Simulation summary

| crystal | symmetry | case | method | remark | result |
|---|---|---|---|---|---|
| SrNiPdGeSi | Pma2 | - | MACE-MPA-0 (machine-learned potential) | - | E$_{f}$ -0.62 eV per atom |
| AuLuO$_{2}$ | R$\bar{3}$m, No. 166 | - | AK13 | - | computed minimum vertical band gap 3.642 eV |
| Ge4S3Te | Amm2 | - | MVS | - | computed VBM–CBM gap 0.23 eV |
| AlAs$_{2}$In | P3m1, No. 156 | - | WC | doubtful: it includes the strain energy of another functional's geometry | E$_{f}$ -0.30 eV per atom |
| NiV | P4/mmm, No. 123 | +1% uniaxial strain along [001], other dimensions held | DFT-PBEsol | - | near-Fermi-level density of states (DOS, window half-width ≈ 0.2 eV) 0.913 states/eV per atom; Fermi-surface average of v$_{F}$ 3.670 10⁵ m/s; energy relative to the unstrained structure 1.219 meV/atom; uniaxial normal stress (compression negative) 3.690 GPa |
| Br$_{2}$HK | I4/mcm, No. 140 | - | BEEF-vdW | - | Debye temperature (elastic) 161.7 K |
| AsHSr | R3m, No. 160 | - | HSE06+BSE | - | median optical transition energy E$_{med}$ 3.898 eV |
| RbGaHf2O6 | P4/mmm | - | DFT (r2SCAN) | - | CBM effective mass 0.48 m_e |